First-principles data

When hexagonal Au₇Ga₂ [P6̄2m] is calculated with r²SCAN, the magnetic moment per atom is 0.00 μ_B/atom.
We ran r²SCAN on tetragonal Ti₂Zn₃ [P4/m] and found that its magnetic moment per atom is 0.00 μ_B/atom.
When tetragonal Ge₂Hf₂Nb [P4/mbm] is calculated with r²SCAN, the magnetic moment per atom is 0.00 μ_B/atom.
We ran r²SCAN on α-magnesium hydride and found that its magnetic moment per atom is 0.00 μ_B/atom.
We ran r2SCAN+rVV10 on tetragonal Ag₁₆Al₇Ga₈HgTe₃₂ [I4̄] and found that its magnetic moment per atom is 0.00 μ_B/atom.
When AuCu3-type Sn₃U is calculated with r²SCAN, the magnetic moment per atom is 0.00 μ_B/atom.
We ran r²SCAN on orthorhombic CoZnZr [Cmcm] (remark: the magnetic order is undecided) and found that its magnetic moment per atom is 0.00 μ_B/atom.
We ran r²SCAN on tetragonal CaIr₂Zr₂ [I4/mmm] and found that its magnetic moment per atom is 0.00 μ_B/atom.
When Sc2Br3 [C2/m] is calculated with vdW-DF3-opt2, the magnetic moment per atom is 0.00 μ_B/atom.
When ScHf2N3 [P-3m1] is calculated with r2SCAN+rVV10, the magnetic moment per atom is 0.00 μ_B/atom.
When AgIn3Sb2Te2 [P-4m2] is calculated with r2SCAN+rVV10, the magnetic moment per atom is 0.00 μ_B/atom.
When triclinic lead oxalate [P1̄] is calculated with r2SCAN+rVV10, the magnetic moment per atom is 0.00 μ_B/atom.
We ran r2SCAN+rVV10 on tetragonal AgCdCuSnTe₄ [I4̄] and found that its magnetic moment per atom is 0.00 μ_B/atom.
We ran r²SCAN on antiperovskite CuFe₃N and found that its magnetic moment per atom is 1.60 μ_B/atom.
We ran revTPSS on Ta3Cr8Al [P3m1] and found that its magnetic moment per atom is 0.00 μ_B/atom.
When Li2CdSiO4 [Pmn21] is calculated with HSE, the magnetic moment per atom is 0.00 μ_B/atom.
We ran r2SCAN+D4 on tetragonal Hf₃S₂ [I4/mmm] and found that its magnetic moment per atom is 0.00 μ_B/atom.
When rhombohedral As₂Cu₄Sr [R3̄m] is calculated with GGA-PBEsol, the magnetic moment per atom is 0.00 μ_B/atom.
We ran HSE on β-thulium disilicate (remark: 4f moments left out) and found that its magnetic moment per atom is 0.00 μ_B/atom.
We ran r²SCAN on cubic Ba₂O₆PaSc [Fm3̄m] and found that its magnetic moment per atom is 0.00 μ_B/atom.
We ran r²SCAN on orthorhombic AsScSe [Pnma] and found that its magnetic moment per atom is 0.00 μ_B/atom.
We ran r2SCAN+rVV10 on hexagonal BiRh₂Sb [P6̄m2] and found that its magnetic moment per atom is 0.00 μ_B/atom.
When Mo3S7Cl4 [P21/c] is calculated with r2SCAN+rVV10, the magnetic moment per atom is 0.00 μ_B/atom.
When RuBe4Cd3Sn8P16 [I-4] is calculated with r²SCAN, the magnetic moment per atom is 0.00 μ_B/atom.